Simulation summary

HSE06 hybrid DFT run on Tm3B5O12 [Pmna], C on O's site, site 4g at 0.25 0.34 0.25 (remark: further charges may be stable; 4f levels left out) finished: transition level above valence band (+4/+2) = 1.88 eV, transition level below conduction band (+4/+2) = 5.29 eV, transition level above valence band (+2/+1) = 2.14 eV, transition level below conduction band (+2/+1) = 5.03 eV, transition level above valence band (+1/0) = 2.65 eV, transition level below conduction band (+1/0) = 4.52 eV